* amorphous indium gallium zinc oxide with an atomic ratio of In:Ga:Zn = 2:3:1, 24 In atoms, defect-free, quenched sample 4: HSE06 on r²SCAN geometries (remark: such values missed their lab check, which had only other elements; a learned potential made the glass) all-site mean magnitude of C_Q (e²qQ/h) for ¹¹⁵In 231 MHz, ⟨abs(C_Q)⟩ of ¹¹⁵In over the 17 sites with 5 In–O bonds each 235 MHz, ⟨abs(C_Q)⟩ of ¹¹⁵In over the 6 sites with 6 In–O bonds each 204 MHz
* amorphous In-Ga-Zn oxide (In:Ga:Zn = 2:1:2), defect-free: r²SCAN with semicore states (remark: such values missed their lab check, which had only other elements; a learned potential made the glass) mean absolute ¹¹⁵In quadrupolar coupling constant C_Q averaged over 7 quenched samples 216 MHz, smallest site-averaged ¹¹⁵In C_Q magnitude among 7 quenched models 207 MHz, mean absolute ¹¹⁵In quadrupolar coupling constant C_Q (maximum of 7 quenched samples) 228 MHz, 1σ configurational spread of the mean ¹¹⁵In quadrupole coupling magnitude C_Q among 7 quenched configurations 9 MHz
* amorphous In-Ga-Zn oxide (In:Ga:Zn = 1:3:6), 7 In atoms, defect-free, quenched sample 6: r2SCAN meta-GGA (remark: such values missed their lab check, which had only other elements; a learned potential made the glass) all-site mean magnitude of C_Q (e²qQ/h) for ¹¹⁵In 178 MHz, ⟨abs(C_Q)⟩ of ¹¹⁵In over the 4 sites with 5 In–O bonds each 194 MHz, ⟨abs(C_Q)⟩ of ¹¹⁵In over the 3 sites with 6 In–O bonds each 157 MHz
* amorphous indium gallium zinc oxide with an atomic ratio of In:Ga:Zn = 3:1:1, 42 In atoms, defect-free, quenched sample 6: r2SCAN meta-GGA (remark: such values missed their lab check, which had only other elements; a learned potential made the glass) all-site mean magnitude of C_Q (e²qQ/h) for ¹¹⁵In 204 MHz, ⟨abs(C_Q)⟩ of ¹¹⁵In over the 18 sites with 5 In–O bonds each 233 MHz, ⟨abs(C_Q)⟩ of ¹¹⁵In over the 23 sites with 6 In–O bonds each 179 MHz